Computed values

Task: estimate the PBEsol on HSE06 geometries result for Ti_Al–C_N in wurtzite aluminium nitride (space group P6₃mc, No. 186) (charge -1, spin 1/2, about Cs symmetry, nucleus: Ti with 1 C at 1.93 Å and 3 N at 2.02 to 2.10 Å, part of the defect and with the most spin) (remark: transition-metal guests' couplings missed their lab check; the orbital term is left out, and may be large).
Answer: ⁴⁷Ti anisotropic hyperfine coupling b (A∥ = a + 2b) 12.7 MHz

Q: What does r2SCAN on HSE06 geometries give for Hᵢ–Al_Ti in rutile (titanium(IV) oxide) (charge -1, spin 1/2, about C1 symmetry, nucleus: Ti with 6 O at 1.87 to 2.05 Å, 2.89 Å from the atom with the most spin) (remark: hardly checked against measurements for such a metal; the orbital term is left out, and may be large; in a test radical the isotropic part was over 25% off the all-electron value)?
A: The ⁴⁷Ti anisotropic hyperfine coupling b (A∥ = a + 2b) is -1.35 MHz.